Calculated properties

With r2SCAN+rVV10, we obtain for TiN(100)/BeS(100) (remark: this method failed a lab check: work of separation) a work of separation of 1.39 J m-2.
With r2SCAN+rVV10, we obtain for a film of Al3Sc(111) on Al2O3(100) (β-gallia structure) an interfacial distance of 2.75 Å.
With r²SCAN, we obtain for a Zr3Cu/a-ZrO2 stack (remark: a learned potential made the glass; this method failed a lab check: effective work function on HfO₂) an eWF of 3.74 eV.
With r2SCAN+rVV10 with HSE06 band edges, we obtain for P6/mmm HfB2(10-11) on F-43m InSb(110) (remark: this method failed a lab check: a barrier's change between two metals on one substrate) an electron injection barrier of -0.388 eV and a hole injection barrier of 0.477 eV.
With r2SCAN+rVV10, we obtain for Pt(111)/Ba2TiO4(001) a shortest distance across the interface of 2.03 Å and an interface dipole (ID) of 2.37 eV.
With r2SCAN+rVV10, we obtain for Im-3m Na(110) on P63/mmc Ti2GaC(0001) a work of separation of 1.37 J m-2, a shortest distance across the interface of 3.06 Å and a ΔΦ (Na relative to Ti2GaC) of -1.96 eV.
Calculations on Ru(10-10)/Nb5Te4(110) with r2SCAN+rVV10 yield a work of separation of 2.58 J m-2, a shortest distance across the interface of 2.44 Å and a ΔΦ (Ru relative to Nb5Te4) of 0.800 eV.
With r2SCAN+rVV10, we obtain for Au(110)/NaHoS2(10-14), lattice match 3 (remark: this method failed a lab check: work of separation) a work of separation of 1.15 J m-2.